First-principles data

Crystal, Symmetry, Case, Method, Remark, Result
aqueous oxidation of the Si-As bond of Si(OH)3-AsH2 (a cluster model of arsenic-doped silicon) by peracetic acid, -, "3 more waters included explicitly, 1 mol dm⁻³ etchant, oxidation proceeds stepwise", LC-ωPBE-D3(BJ)/SMD//B3LYP-D4, "this method missed its lab check; B3LYP-D4 and ωB97M-V disagree, so the saddle may be misplaced", largest free energy barrier at 25 °C measured from the reactants or any preceding minimum 104.2 kJ mol⁻¹; log10 of the Eyring rate constant per bond (s⁻¹) at 25 °C and 1 M etchant -5.5
gas-phase dissociation PMe2(OtBu)⁺ → PMe(OtBu)⁺ + CH3, -, -, ωB97M-V//ωB97X-D3(BJ), not checked against measurements, dissociation energy at 0 K 2.22 eV
amorphous Si3N4 with 4.3 NH2 and 4.3 NH per nm², -, "reaction [C2H3O2]* + Mo(MeCp)(CO)2(NO) → [C2H3O2]Mo(MeCp)(CO)(NO)* + CO (Mo(MeCp)(CO)2(NO) = dicarbonyl(methylcyclopentadienyl)(nitrosyl)molybdenum) at a full inhibitor layer of acetic acid (bound by AcOH + NH2* → C2H3O2* + NH3; 4.3 per nm²), 1.16 nm² cell", r2SCAN+rVV10, an unconfirmed saddle; one patch of a glass that a learned potential made; the slab has a lower form, d(Mo–O) of the reacting pair at the TS 2.45 Å; d(Mo–C) of the reacting pair at the TS 2.53 Å
bare Mo(110) surface, -, "one impact of a neutral 15 eV Ar atom, perpendicular incidence, nominal impact point 0.1 Å from the topmost Mo, incidence axis 0.10 Å from Mo in the top layer and 1.47 Å from Mo 2.1 Å below that layer, T_s = 0 K", r2SCAN molecular dynamics, "one trajectory, not a mean", "Ar projectile depth at deepest penetration (from the topmost host atom, positive downward) -1.54 Å; minimum over time of the distance from the projectile to the nearest Mo atom 1.65 Å; largest recoil energy imparted to any one molybdenum atom of the target 8.71 eV"
ZrBi2, #58, "relaxed using the r2SCAN functional, c the shortest axis and b the longest", PBEsol + Boltzmann transport with a constant mean free path, "not checked against measurements; without dispersion, so weakly bound layers or chains may lie too far apart", "transverse orbital magnetoresistance Δρ/ρ at Bλ = 100 T nm (averaged over three axes) 5.6 %; transverse orbital magnetoresistance Δρ/ρ at Bλ = 1000 T nm (averaged over three axes) 120 %; orbital contribution to the longitudinal magnetoresistance at Bλ = 100 T nm, averaged over x, y and z 2.0 %; orbital contribution to the longitudinal magnetoresistance at Bλ = 1000 T nm, averaged over x, y and z 17 %"
isolated He⁰–Au⁰ atom pair, -, "lowest-energy state found, ratio of the interatomic potential to the unscreened nuclear repulsion", scalar-relativistic r2SCAN, not checked against measurements, screening function at r = 1.4 Å 0.00191; screening function at r = 1.5 Å 0.00137; screening function at r = 1.6 Å 0.00101; screening function at r = 1.8 Å 0.000596; screening function at r = 2 Å 0.000375; screening function at r = 2.2 Å 0.000237
4H-SiC, P63mc, "interstitial O next to interstitial O, 4H polytype, charge -2, Cs symmetry", RPBE at r2SCAN's lattice, -, O-C bond distance at the defect site 1.443 Å; d_avg(O–Si) for the defect O nearest to Si (2 Si neighbors) 1.791 Å
monoclinic HfO2(010) between W(110) electrodes with 5.6 more O per nm², -, W atom (bonded to 2 O at 2.08 to 2.09 Å and 9 W at 2.70 to 3.23 Å; bonded to the added O; in the electrode's outer plane) at interstitial O (1.5 Å into the monoclinic HfO2(010) from the electrode's outer plane) in a stack, PBEsol ΔSCF on r2SCAN geometries, atoms' shifts narrowly missed their lab check; one small model of the interface, "E_B(W 4f, with defect) − E_B(W 4f, same atom without defect) 0.38 eV; W 4f ΔBE, initial-state part (with defect minus without, same atom) 0.39 eV; final-state contribution to the W 4f core-level shift relative to the same atom without the defect -0.01 eV"
subsurface B migration toward the Si-terminated (112) surface of tetragonal-phase MoSi2, -, "1.2 B nm⁻², initial state: lowest-energy site 2.15–4.3 Å deep, final state: lowest-energy site ≤ 2.15 Å deep", RPBE + harmonic transition-state theory on rescaled rev-vdW-DF2 geometries and vibrations, not checked against measurements; a lower route may have been missed, log10 k (k in s⁻¹) at 200 °C -0.1; log10 k (k in s⁻¹) at 300 °C 2.2; log10 k (k in s⁻¹) at 400 °C 3.8
gas-phase reaction MoO2F → MoO2 + F, -, -, ωB97M(2)//PBE0-D3(BJ), -, ΔH_rxn at 298 K 571.7 kJ mol⁻¹
"SiH4 adsorbed on bare WC(0001), ending in W", -, "coverage 1.14 per nm², reacted: split into SiH3 (on W) and H (on W), 1 Si-H bond opened", r2SCAN+rVV10, this method missed its lab check; other products may be lower, reactive adsorption energy from the gas (negative if exothermic) -3.71 eV
gaseous HfCl(NH2)3⁺, -, "doublet, cation of: triamidochlorohafnium", ωB97X-D3(BJ), -, Hf–Cl separation 2.313 Å; minimum center–ligand bond length r(Hf–N) 1.988 Å; longest Hf–N distance from the central atom to a ligand 2.097 Å; narrowest Cl–Hf–N angle 114 deg; largest chlorine–hafnium–nitrogen bond angle 119 deg; N-Hf-N bond angle (min.) 79 deg
gas-phase dissociative ionization e⁻ + AsH(iPr) → As(iPr) + H⁺ + 2 e⁻, -, -, B2GP-PLYP-D3(BJ)//ωB97X-D3(BJ), not checked against measurements, 0 K thermochemical limit for the reaction 16.41 eV
a-HfO2 (6.7 OH/nm²), -, "isopropoxodimethylaluminium adsorbed, A = 1.19 nm² per cell", HSE06-D3(BJ)//r2SCAN+rVV10, not checked against measurements; includes a rearrangement of the surface; one patch of a glass that a learned potential made, "energy of molecular adsorption, with negative values meaning bound -2.84 eV"
amorphous ternary oxide containing gallium and zinc in a mole ratio of 1 to 2, -, "Zn atom (neighbours O at 1.91, 1.94, 1.96 and 2.00 Å; H at 1.98 Å; nearest metal Zn at 2.91 Å; 1.98 Å from the defect) at interstitial H (charge 0; as H on metal; nearest metals Zn at 1.8 Å, Zn at 1.8 Å, Zn at 2.0 Å, Zn at 2.6 Å and Ga at 2.8 Å)", LAK on r2SCAN geometries, a learned potential made the glass; the structure isn't a minimum in HSE06; this form is never the stable one in HSE06, N_s↑ − N_s↓ in the atom's PAW sphere -0.007 electrons; α minus β p-electron population in the atom's PAW sphere -0.006 electrons; d contribution to the atomic spin moment inside the PAW sphere 0.058 electrons
amorphous indium gallium zinc oxide with an atomic ratio of In:Ga:Zn = 4:1:1, -, "O atom (bonded to 4 In; 3.34 Å from the defect) at interstitial H (charge +1; as a hydroxyl; nearest metals Zn at 2.5 Å, In at 2.6 Å, Ga at 2.6 Å, In at 2.7 Å and In at 3.0 Å)", r2SCAN meta-GGA, such values missed their lab check; a learned potential made the glass, ¹⁷O quadrupole coupling C_Q (eQV_zz/h) -2.59 MHz; quadrupolar asymmetry parameter η_Q 0.43
ligand substitution in water ([Ce(C2O4)(H2O)6]⁺ + C2O4²⁻ ⇄ [Ce(C2O4)2(H2O)4]⁻ + 2 H2O), -, "ligand, in any protonation state: oxalate", ωB97M-V/C-PCM//B3LYP-D4 with no outer waters, the same calculation in ωB97M-V/SMD missed its lab check, log stability constant (log₁₀ K) at 25 °C 18.7
first intermediate in the cleavage of the Hf–O bond of the HfO2 cluster model Hf(OH)3-OHf(OH)3 by HF2⁻ in water, -, "1 further explicit water, etchant at 1 mol/L, a path on which the metal first binds the new group; at this point: with the bond whole and a new group other than water on the metal", B3LYP-D4/C-PCM, -, length of the Hf–O bond to the leaving group 1.961 Å; internuclear separation R(Hf–F) of the new bond 2.008 Å; new bond–leaving group bond angle 118 deg
a-TiO2 (4.1 OH/nm²), -, "reaction [C5H5N]H* + Ru(EtCp)2 → [C5H5N]Ru(EtCp)* + EtCpH (Ru(EtCp)2 = bis(ethylcyclopentadienyl)ruthenium) at a full inhibitor layer of pyridine (bound by pyridine + H* → C5H6N*; 1.4 per nm²), less one molecule per cell,, at a gas pressure of 10 Pa, in a 1.46 nm² simulation cell", transition-state theory on optB88-vdW//r2SCAN+rVV10, not checked against measurements; one patch of a glass that a learned potential made; with estimated vibrations, "lg(r_net / s⁻¹) per site, competing pathways excluded, T = 150 °C -11.9; lg(r_net / s⁻¹) per site, competing pathways excluded, T = 250 °C -9.9; lg(r_net / s⁻¹) per site, competing pathways excluded, T = 350 °C -8.5"
HfIrGe, #62, "after r2SCAN structural relaxation, unit cell with b < a < c", LAK, -, Fermi velocity averaged over the Fermi surface 3.07 ×10⁵ m/s
amorphous indium gallium zinc oxide with an atomic ratio of In:Ga:Zn = 4:2:3, -, "O atom (bonded to 1 In, 1 Ga and 1 Zn; 2.97 Å from the defect) at an O vacancy (charge 0; the missing O was bonded to 1 In and 2 Ga; nearest metals Ga at 1.5 Å, In at 1.7 Å, Ga at 2.9 Å, In at 3.0 Å and Zn at 3.2 Å)", HSE06 on r2SCAN geometries, such values missed their lab check; a learned potential made the glass, ¹⁷O quadrupole coupling C_Q (eQV_zz/h) 4.89 MHz
gas-phase reaction Al(CH3CH(CH3)O)(CH3)2 → Al(CH3)2 + CH3CH(CH3)O, -, -, r2SCAN+rVV10//PBE0-D3(BJ), not checked against measurements, ΔH_rxn at 298 K 467.0 kJ mol⁻¹
amorphous Ga-Zn oxide (Ga:Zn = 2:1), -, "O atom (neighbours Ga at 1.84 Å (which has 4 O), Ga at 1.86 Å (4 O), Ga at 2.03 Å (5 O); 2.8 Å from the defect) at interstitial H (charge -1; as H on metal; nearest metals Ga at 1.6 Å, Zn at 1.8 Å, Ga at 2.9 Å, Ga at 3.2 Å and Zn at 3.2 Å)", LAK on r2SCAN geometries, such values missed their lab check; a learned potential made the glass; usually not the lowest form at this charge; includes a lasting rearrangement of the glass, ¹⁷O quadrupole coupling C_Q (eQV_zz/h) 4.33 MHz; quadrupolar asymmetry parameter η_Q 0.82
isolated Tc⁰–Ir⁰ atom pair, -, "lowest-energy electronic solution found, head-on encounter, energy as E_CM", scalar-relativistic LDA, not checked against measurements, minimum internuclear distance at a collision energy of 300 eV 0.951 Å; minimum internuclear distance at a collision energy of 1000 eV 0.725 Å; minimum internuclear distance at a collision energy of 3000 eV 0.532 Å